DFT results

- hafnium(IV) nitride (Pnma): an optimally tuned hybrid (PBE-based) tuned share of exact exchange at short range 18.3 %, spread of the Wannier function that it's tuned on 1.83 Å²